rutile SnO₂, N substituting for O, charge +1, spin 1, about Cs symmetry, nucleus: Sn with 5 O at 1.99 to 2.06 Å and 1 N at 2.43 Å, 2.43 Å from the atom with the most spin | PBEsol on HSE06 geometries (remark: this charge is never the stable one; the isotropic part lacks core polarization) | isotropic ¹¹⁹Sn hyperfine coupling a 188 MHz | axial ¹¹⁹Sn hyperfine coupling b (A∥ = a + 2b) -5.42 MHz